* Au3MoTe3 (Pm, #6): DFT-PBEsol formation energy from the elements 0.00 eV atom⁻¹
* FeCo4Si (P3m1, #156): DFT-r2SCAN volumetric mass density 8.05 g/cm³, E_hull (compound itself excluded from the hull) 60 meV atom⁻¹, cohesive energy per atom 4.92 eV atom⁻¹, DOS at E_F 0.71 per eV per atom